First-principles data

Within r²SCAN, a two-dimensional crystal of Bi3SbS3Te3 (under an in-plane biaxial strain of +2%) is found to have a calculated lowest direct band-gap energy E_dir of 1.247 eV.